First-principles data

| Crystal | Symmetry | System | Functional | Remark | Result |
|---|---|---|---|---|---|
| Ga3B3As4Sb2 | P3m1, #156 | - | DFT-r2SCAN | - | density ρ 5.502 g cm⁻³; average nearest-neighbor distance ⟨d_NN⟩ 2.253 Å; a-axis lattice constant 3.809 Å; cell parameter along the c axis 18.85 Å; mean distance d_avg of the 4 nearest atoms from the B site 2.271 Å |
| Na2LaInSe4 | P2/m, #10 | at the lattice parameters of Na2LaBiSe4 | DFT-PBEsol | - | θ_D^el 215.7 K |
| PtNi7 | P-6m2, #187 | - | DFT-r2SCAN | - | formation energy per atom 0.0 eV atom⁻¹ |
| PbTiAs2O8 | C2/m, #12 | biaxially strained by +4.5% in the (010) plane | LC-ωPBE | - | calculated band-gap energy 9.7 eV |
| LuInOSe2 | P4/nmm, #129 | - | DFT-PBEsol | - | density ρ 7.594 g cm⁻³; average nearest-neighbor distance ⟨d_NN⟩ 2.452 Å; a-axis lattice constant 3.880 Å; cell parameter along the c axis 13.47 Å; mean distance d_avg of the 4 nearest atoms from the Lu site 2.215 Å |
| YIn2AlSb4 | I4/mmm, #139 | - | LAK | doubtful: it includes the strain energy of another functional's geometry | formation energy per atom -0.1 eV atom⁻¹ |
| TiVIr6 | P-6m2, #187 | at 20 GPa | PBEsol+DMFT | - | largest screened d-shell local moment in the paramagnetic phase 0.093 μB; largest instantaneous d-electron local moment 1.811 μB; quasiparticle mass enhancement factor m*/m_b 1.038 |
| K4Na2PBi | P-6m2 | on the lattice of K4Na2AsBi | DFT-HSE06 | - | calculated minimum direct band gap 0.425 eV |